With HSE06+D3(BJ), we obtain for the neutral Se vacancy (VSe) (site 2 of 2) in Pt2TiS2Se4 in P-3m1 (36-atom host supercell) a density of states within about 0.4 eV of the Fermi level of 0.230 states/eV per atom. Calculations on In2Ni6N in Fm-3m with r2SCAN (remark: doubtful: the average over energy may be far from the value at the Fermi level itself, and can even change the other way) yield a density of states within about 0.4 eV of the Fermi level of 0.579 states/eV per atom. Calculations on a neutral Co antisite on the Ni site (CoNi) in Ni2Co5Rh in Pmmn (32-atom host supercell) with LDA yield a density of states within about 0.4 eV of the Fermi level of 1.160 states/eV per atom, a spin polarisation near the Fermi level of -31.40 %, a net spin moment of the cell of 41.71 μB and a largest spin moment on one atom of 1.678 μB. With TM, we obtain for Zn3Cu3Pt2 in Pmmm a density of states within about 0.4 eV of the Fermi level of 0.296 states/eV per atom.